formula	case	method	remark	O 1s binding energy shift in the initial-state approximation, relative to the O mean in the pristine film [eV]	O 1s binding energy shift without final-state effects, relative to the same atom in the absence of the defect [eV]
In-Zn-O in the amorphous phase (In:Zn at. ratio 1:3)	O atom (bonded to 1 In and 2 Zn; to 1 In and 3 Zn without the defect; 2.77 Å from the defect) at interstitial H (charge -1; as H on metal; nearest metals Zn at 1.6 Å, In at 1.9 Å, Zn at 2.7 Å, Zn at 3.0 Å and Zn at 3.1 Å)	r2SCAN	not checked against measurements; a learned potential made the glass; usually not the lowest form at this charge; without the cell's charged background, about 0.2 eV higher per unit of positive charge; with the core hole its sign may differ	-0.43	-0.67
In-Ga-O in the amorphous phase (In:Ga at. ratio 3:1)	O atom (bonded to 2 In and 1 Ga; to 3 In and 1 Ga without the defect; 2.62 Å from the defect) at an O vacancy (charge 0; the missing O was bonded to 3 In and 1 Ga; nearest metals In at 1.5 Å, In at 2.4 Å, Ga at 2.5 Å, In at 2.6 Å and In at 2.8 Å)	r2SCAN	not checked against measurements; a learned potential made the glass; it may ionize in a larger cell; includes a lasting rearrangement of the glass; with the core hole its sign may differ	-0.20	-0.10
In-Ga-O in the amorphous phase (In:Ga at. ratio 2:1)	O atom (bonded to 4 In; 3.34 Å from the defect) at interstitial H (charge +1; as a hydroxyl; nearest metals In at 2.5 Å, Ga at 2.6 Å, In at 2.6 Å, Ga at 2.8 Å and In at 2.8 Å)	r2SCAN	not checked against measurements; a learned potential made the glass; without the cell's charged background, about 0.2 eV higher per unit of positive charge; with the core hole its sign may differ	-0.17	0.10
a-In–Ga–Zn–O with cation ratio In:Ga:Zn = 3:1:1	O atom (bonded to 3 In and 1 Ga; 2.57 Å from the defect) at interstitial H (charge -1; as H on metal; nearest metals In at 1.8 Å, In at 2.3 Å, In at 2.7 Å, In at 3.0 Å and Ga at 3.2 Å)	r2SCAN	not checked against measurements; a learned potential made the glass; usually not the lowest form at this charge; without the cell's charged background, about 0.2 eV higher per unit of positive charge; with the core hole its sign may differ	0.39	-0.30
a-In–Ga–Zn–O with cation ratio In:Ga:Zn = 2:1:3	O atom (bonded to 1 Ga and 3 Zn; 2.52 Å from the defect) at interstitial H (charge -1; as H on metal; nearest metals Zn at 1.7 Å, In at 1.8 Å, Zn at 2.7 Å, Zn at 2.8 Å and Zn at 3.0 Å)	r2SCAN	not checked against measurements; a learned potential made the glass; usually not the lowest form at this charge; includes a lasting rearrangement of the glass; without the cell's charged background, about 0.2 eV higher per unit of positive charge; with the core hole its sign may differ	-0.24	-0.12
Ga-Zn-O in the amorphous phase (Ga:Zn at. ratio 1:1)	O atom (bonded to 2 Ga and 2 Zn; to 2 Ga and 1 Zn without the defect; 3.09 Å from the defect) at interstitial H (charge -1; as a hydroxyl; nearest metals Ga at 2.5 Å, Ga at 2.6 Å, Zn at 2.6 Å, Zn at 2.9 Å and Zn at 3.4 Å)	r2SCAN	not checked against measurements; a learned potential made the glass; metals trap two of the electrons; includes a lasting rearrangement of the glass; without the cell's charged background, about 0.2 eV higher per unit of positive charge; with the core hole its sign may differ	0.26	0.05
a-In–Ga–Zn–O with cation ratio In:Ga:Zn = 5:1:6	O atom (bonded to 3 In and 1 Zn; 2.61 Å from the defect) at an O vacancy with one H 2.5 Å away (charge -1; as H on metal; the missing O was bonded to 2 In and 2 Zn; the metals nearest to the vacant site are In at 1.6 Å, In at 1.9 Å, In at 2.5 Å, Zn at 2.5 Å and Zn at 2.8 Å)	r2SCAN	not checked against measurements; a learned potential made the glass; it may ionize in a larger cell; metals trap two of the electrons, and in HSE06 such forms are almost never as stable as charge +1; includes a lasting rearrangement of the glass; without the cell's charged background, about 0.2 eV higher per unit of positive charge; with the core hole its sign may differ	0.26	0.24
Ga-Zn-O in the amorphous phase (Ga:Zn at. ratio 2:1)	O atom (bonded to 3 Ga; 2.95 Å from the defect) at interstitial H (charge -1; as H on metal; nearest metals Ga at 1.5 Å, Zn at 2.4 Å, Ga at 2.5 Å, Ga at 2.9 Å and Ga at 3.3 Å)	r2SCAN	not checked against measurements; a learned potential made the glass; usually not the lowest form at this charge; without the cell's charged background, about 0.2 eV higher per unit of positive charge; with the core hole its sign may differ	-0.18	-0.05
amorphous In-Ga-Zn oxide (In:Ga:Zn = 1:3:2)	O atom (bonded to 2 In and 2 Ga; 3.88 Å from the defect) at an O vacancy (charge +2; the missing O was bonded to 2 Ga and 1 Zn; nearest metals Ga at 2.0 Å, Zn at 2.2 Å, Ga at 2.2 Å, Ga at 2.9 Å and Ga at 2.9 Å)	r2SCAN	not checked against measurements; a learned potential made the glass; without the cell's charged background, about 0.2 eV higher per unit of positive charge; with the core hole its sign may differ	0.90	0.33
In-Ga-O in the amorphous phase (In:Ga at. ratio 1:2)	O atom (bonded to 2 In and 2 Ga; to 1 In and 2 Ga without the defect; 3.64 Å from the defect) at an O vacancy holding one H (charge -1; as H on metal; the missing O was bonded to 2 In and 1 Ga; nearest metals In at 1.6 Å, Ga at 1.8 Å, In at 2.5 Å, Ga at 3.1 Å and Ga at 3.3 Å)	r2SCAN	not checked against measurements; a learned potential made the glass; metals trap two of the electrons, and in HSE06 such forms are almost never as stable as charge +1; without the cell's charged background, about 0.2 eV higher per unit of positive charge; with the core hole its sign may differ	0.60	0.03
a-In–Ga–Zn–O with cation ratio In:Ga:Zn = 1:1:4	O atom (bonded to 2 Ga and 1 Zn; 2.76 Å from the defect) at interstitial H (charge +1; as a hydroxyl; nearest metals Zn at 2.4 Å, Zn at 2.4 Å, Zn at 2.5 Å, Zn at 2.7 Å and In at 2.7 Å)	r2SCAN	not checked against measurements; a learned potential made the glass; without the cell's charged background, about 0.2 eV higher per unit of positive charge; with the core hole its sign may differ	0.37	0.03
amorphous In-Ga oxide (In:Ga = 1:5)	O atom (bonded to 1 In and 2 Ga; 3.81 Å from the defect) at an O vacancy holding one H (charge +1; as H on metal; the missing O was bonded to 3 Ga; nearest metals Ga at 1.8 Å, Ga at 1.9 Å, Ga at 2.2 Å, Ga at 3.6 Å and Ga at 3.8 Å)	r2SCAN	not checked against measurements; a learned potential made the glass; without the cell's charged background, about 0.2 eV higher per unit of positive charge; with the core hole its sign may differ	-0.47	-0.10
a-In–Ga–Zn–O with cation ratio In:Ga:Zn = 3:1:2	O atom (bonded to 2 In and 1 Zn; 2.70 Å from the defect) at an O vacancy (charge +2; the missing O was bonded to 1 In, 1 Ga and 1 Zn; nearest metals Zn at 1.8 Å, Ga at 2.0 Å, In at 2.6 Å, In at 3.3 Å and In at 3.4 Å)	r2SCAN	not checked against measurements; a learned potential made the glass; the structure isn't a minimum in HSE06; without the cell's charged background, about 0.2 eV higher per unit of positive charge; with the core hole its sign may differ	-0.48	-0.15
Ga-Zn-O in the amorphous phase (Ga:Zn at. ratio 5:1)	O atom (bonded to 3 Ga; 2.85 Å from the defect) at an O vacancy (charge 0; the missing O was bonded to 3 Ga; nearest metals Ga at 1.4 Å, Ga at 1.6 Å, Ga at 2.0 Å, Ga at 2.8 Å and Zn at 3.1 Å)	r2SCAN	not checked against measurements; a learned potential made the glass; with the core hole its sign may differ	-0.10	-0.01
InGaZnO4 in a low-density amorphous state at 5.24 g/cm³	O atom (bonded to 2 In and 1 Ga; to 2 In and 2 Ga without the defect; 3.21 Å from the defect) at interstitial H (charge +1; as a hydroxyl; nearest metals Ga at 2.4 Å, Ga at 2.6 Å, In at 2.8 Å, In at 3.1 Å and Zn at 3.3 Å)	r2SCAN	not checked against measurements; a learned potential made the glass; includes a lasting rearrangement of the glass; without the cell's charged background, about 0.2 eV higher per unit of positive charge; with the core hole its sign may differ	0.17	-0.04
In-Zn-O in the amorphous phase (In:Zn at. ratio 2:1)	O atom (bonded to 3 In and 1 Zn; 2.75 Å from the defect) at an O vacancy with one H 3.8 Å away (charge -1; as H on metal; the missing O was bonded to 3 In and 1 Zn; the metals nearest to the vacant site are Zn at 1.8 Å, In at 1.8 Å, In at 2.2 Å, Zn at 2.9 Å and In at 3.2 Å)	r2SCAN	not checked against measurements; a learned potential made the glass; it may ionize in a larger cell; metals trap two of the electrons, and in HSE06 such forms are almost never as stable as charge +1; without the cell's charged background, about 0.2 eV higher per unit of positive charge; with the core hole its sign may differ	0.00	0.06